Simulation summary

At the DFT-LDA level, BaSr<sub>2</sub>Cu<sub>4</sub> [Immm, orthorhombic] shows a density of states within about 0.2 eV of the Fermi level of 0.522 states/eV per atom.

At the r²SCAN level, Mn<sub>2</sub>Fe<sub>2</sub>Pd<sub>3</sub> [Imm2, orthorhombic] (+6.75% shear deformation between [100] and [010]) (remark: doubtful: it relaxed to a cell whose proportions differ from the given one's by over 8%) shows a density of states within about 0.2 eV of the Fermi level of 0.498 states/eV per atom, a spin polarisation near the Fermi level of -42.64 %, a largest spin moment on one atom of 3.961 μB, an energy relative to the unstrained cell of 20.05 meV/atom and a shear stress of 6.660 GPa.

At the GGA-PBEsol level, B2 AgLi shows a density of states within about 0.2 eV of the Fermi level of 0.297 states/eV per atom and a mean Fermi velocity of 10.15 10⁵ m/s.

At the GGA-PBEsol level, IrRu<sub>7</sub> [Fm-3m, cubic] shows a density of states within about 0.2 eV of the Fermi level of 0.978 states/eV per atom.

According to PBEsol+SOC, UCuP2 [I4/mmm] (remark: doubtful) has a density of states within about 0.2 eV of the Fermi level of 1.366 states/eV per atom, a largest spin moment on one atom of 1.059 μB and a largest orbital moment on one atom, in size of 1.223 μB.

According to rev-vdW-DF2, NbW<sub>7</sub> [P4/mmm, tetragonal] has a density of states within about 0.2 eV of the Fermi level of 0.383 states/eV per atom.

At the rev-vdW-DF2 level, Nb2C [P-3m1] (+2.4% shear strain between [1-100] and [11-20]) shows a density of states within about 0.2 eV of the Fermi level of 0.455 states/eV per atom, a mean Fermi velocity of 2.934 10⁵ m/s, an energy relative to the unstrained cell of 3.323 meV/atom and a shear stress of 3.180 GPa.

At the rev-vdW-DF2 level, Hf<sub>4</sub>MnRh<sub>3</sub> [P4/mmm, tetragonal] shows a density of states within about 0.2 eV of the Fermi level of 0.652 states/eV per atom.

According to r²SCAN+SOC, Sc<sub>5</sub>Pb<sub>4</sub> [C2/m, monoclinic] has a density of states within about 0.2 eV of the Fermi level of 0.648 states/eV per atom.

According to vdW-DF, Pt3S2Se2Te2 [P3m1] has a density of states within about 0.2 eV of the Fermi level of 0.362 states/eV per atom.

According to r²SCAN, Tl4Se5Te [I4/m] has a density of states within about 0.2 eV of the Fermi level of 0.494 states/eV per atom.

According to DFT-LDA, Li<sub>2</sub>AuSb [F-43m, cubic] (+1.5% [110] uniaxial strain) has a density of states within about 0.2 eV of the Fermi level of 0.089 states/eV per atom, an energy relative to the unstrained cell of 0.596 meV/atom and a uniaxial stress, positive in tension of 0.821 GPa.

At the r²SCAN+rVV10 level, Pt<sub>3</sub>Hg<sub>5</sub> [Cmmm, orthorhombic] shows a density of states within about 0.2 eV of the Fermi level of 0.270 states/eV per atom.

According to HSE, Zr6Ge2N [P-31m] (+1% biaxial strain in the (11-20) plane) has a density of states within about 0.2 eV of the Fermi level of 0.583 states/eV per atom, an energy relative to the unstrained cell of 1.580 meV/atom and a mean in-plane stress, positive in tension of 1.347 GPa.

At the GGA-PBEsol level, FePt<sub>6</sub>Pd [Pmm2, orthorhombic] shows a density of states within about 0.2 eV of the Fermi level of 1.262 states/eV per atom, a spin polarisation near the Fermi level of -13.01 % and a largest spin moment on one atom of 3.235 μB.

At the r²SCAN level, Ca<sub>5</sub>Au<sub>4</sub>Al [P4/mmm, tetragonal] (constrained to the Ca<sub>5</sub>Au<sub>4</sub>In lattice) shows a density of states within about 0.2 eV of the Fermi level of 0.656 states/eV per atom.

At the HSE level, Cd<sub>2</sub>Sn<sub>2</sub>Se<sub>3</sub>Te [P4mm, tetragonal] shows a density of states within about 0.2 eV of the Fermi level of 0.087 states/eV per atom.

According to AM05, Ru<sub>3</sub>Ni<sub>2</sub>Al<sub>5</sub> [P2/m, monoclinic] ((001)-plane biaxial strain: +0.75%) has a density of states within about 0.2 eV of the Fermi level of 0.249 states/eV per atom.

At the r²SCAN level, YNiAl4Sn2 [R-3m] (on the lattice of YNiAl4Ge2) shows a density of states within about 0.2 eV of the Fermi level of 0.190 states/eV per atom.

At the GGA-PBEsol level, PtAu<sub>4</sub>Cu<sub>3</sub> [Pmmm, orthorhombic] (constrained to the NiAu<sub>4</sub>Cu<sub>3</sub> lattice) shows a density of states within about 0.2 eV of the Fermi level of 0.343 states/eV per atom.

At the OFR2 level, ThCr2Si2-type BaPd<sub>2</sub>As<sub>2</sub> (under an applied pressure of 1.5 GPa) shows a density of states within about 0.2 eV of the Fermi level of 0.440 states/eV per atom.

According to r²SCAN, Y<sub>2</sub>AsSb [P4/mmm, tetragonal] has a density of states within about 0.2 eV of the Fermi level of 0.081 states/eV per atom.

According to HSE12s, Ba<sub>3</sub>NaMg<sub>4</sub> [P4/mmm, tetragonal] (constrained to the Ba<sub>3</sub>SrMg<sub>4</sub> lattice) has a density of states within about 0.2 eV of the Fermi level of 0.758 states/eV per atom.

According to GGA-PBEsol, Ni<sub>5</sub>Mn<sub>2</sub>Sb [I4/mmm, tetragonal] has a density of states within about 0.2 eV of the Fermi level of 0.776 states/eV per atom, a shear modulus (Hill average) of 89.56 GPa, a Young's modulus (Hill average) of 231.7 GPa, a largest spin moment on one atom of 2.933 μB, a Poisson's ratio (Hill average) of 0.294 and a longitudinal speed of sound in a polycrystal of 5.753 km/s.

At the r²SCAN level, FeCo<sub>2</sub>Sn [P4/mmm, tetragonal] (+1.6% equibiaxial strain in (001), other strain components zero) shows a density of states within about 0.2 eV of the Fermi level of 0.212 states/eV per atom, a mean Fermi velocity of 7.191 10⁵ m/s, a spin polarisation near the Fermi level of 36.15 %, a largest spin moment on one atom of 3.188 μB, an energy relative to the unstrained cell of 7.416 meV/atom and a mean in-plane stress, positive in tension of 5.606 GPa.

At the DFT-LDA level, NbV<sub>2</sub>C<sub>2</sub> [R-3m, rhombohedral] shows a density of states within about 0.2 eV of the Fermi level of 0.535 states/eV per atom.

According to GGA-PBEsol, W<sub>3</sub>TaB<sub>4</sub> [Amm2, orthorhombic] ((100)-plane biaxial strain: +1%) has a density of states within about 0.2 eV of the Fermi level of 0.326 states/eV per atom, an energy relative to the unstrained cell of 4.023 meV/atom and a mean in-plane stress, positive in tension of 6.168 GPa.

According to DFT-LDA, GeSi<sub>7</sub>C<sub>2</sub> [Cm, monoclinic] (constrained to the SnSi<sub>7</sub>C<sub>2</sub> lattice) has a density of states within about 0.2 eV of the Fermi level of 0.038 states/eV per atom.

According to AM05, La<sub>2</sub>GaTe [Cmcm, orthorhombic] has a density of states within about 0.2 eV of the Fermi level of 0.780 states/eV per atom.

At the BLYP level, PdAu<sub>3</sub>Ga<sub>6</sub> [P3m1, trigonal] shows a density of states within about 0.2 eV of the Fermi level of 0.326 states/eV per atom.

According to r²SCAN+rVV10, LaCo<sub>2</sub>Ga<sub>2</sub> [P4/nmm, tetragonal] has a density of states within about 0.2 eV of the Fermi level of 0.613 states/eV per atom.

According to WC, hexagonal ZrO [P-62m] (at 15 GPa) has a density of states within about 0.2 eV of the Fermi level of 0.041 states/eV per atom.